First-principles data

[r²SCAN ΔSCF] beta-Ga2O3 (C2/m), F at the O position paired with C at the O position, charge -1, on the O site with 4 Ga at 1.87 to 2.07 Å and the O site with 3 Ga at 1.84 to 1.94 Å, atom: C with 4 Ga at 1.89 to 1.94 Å, part of the defect (remark: such values missed their lab check): initial-state C 1s binding-energy shift with respect to the C interstitial with charge +4 = -10.05 eV